Simulation summary

With MACE-MPA-0 (machine-learned potential), we obtain for ScHfP2 [R-3m] a K0 of 113 GPa.
Calculations on V11Mn [Immm, orthorhombic] with DFT (r2SCAN) yield a K0 of 202 GPa.